DFT results

[r2SCAN+rVV10 + harmonic transition-state theory on rescaled r2SCAN geometries and vibrations] rhodium aluminide (RhAl) (Pm-3m), interstitial sulfur diffusion (remark: not checked against measurements; the small cell strains the interstitial, raising its energy; the small cell strains the saddle, raising its energy; most of the impurity would be trapped at vacancies, so a measured diffusivity would be lower): log10 of the diffusivity in m²/s (100 °C) = -15.1, log10 of the diffusivity in m²/s (400 °C) = -11.5, log10 of the diffusivity in m²/s (800 °C) = -9.8, activation energy of diffusion (Arrhenius slope at 400 °C) = 0.61 eV, log10 of the diffusion prefactor D0 in m²/s (400 °C) = -6.9